Computed values

crystal & space group & functional & remark & energy relative to the P41 structure [meV/atom] \\
\hline
orthorhombic Te & P212121, #19 & HSE06+D3(BJ) & doubtful: it includes the strain energy of another functional's geometry & 30.13 \\